baddeleyite-type HfO2, Sc–La complex (Sc_Hf–La_Hf), charge -1, spin 1/2, about C1 symmetry, nucleus: O with 1 Sc at 2.04 Å, 1 Hf at 2.07 Å, 1 O at 2.11 Å and 1 La at 2.35 Å, with the most spin by r²SCAN on HSE06 geometries (remark: this charge is never the stable one; in a test radical the isotropic part was over 25% off the all-electron value) → isotropic ¹⁷O hyperfine coupling a -81.9 MHz, axial ¹⁷O hyperfine coupling b (A∥ = a + 2b) -77.0 MHz
alpha-Al2O3, Pt substitutional on Al (Pt_Al), charge -2, spin 1/2, about C1 symmetry, nucleus: O with 3 Al at 1.79 to 1.88 Å and 1 Pt at 2.12 Å, 2.12 Å from the atom with the most spin by PBEsol on HSE06 geometries (remark: this charge is never the stable one) → isotropic ¹⁷O hyperfine coupling a -48.9 MHz, axial ¹⁷O hyperfine coupling b (A∥ = a + 2b) -16.5 MHz, quadrupole coupling eQVzz/h of ¹⁷O 1.74 MHz, net spin on the atom (in its Voronoi cell) 0.098 electrons